| formula | symmetry | method | μ_Ce (excl. Nd 4f moments) [Bohr magnetons] |
|---|---|---|---|
| Na2CeNdSe4 | P2/m | r²SCAN+rVV10 | 1.01 |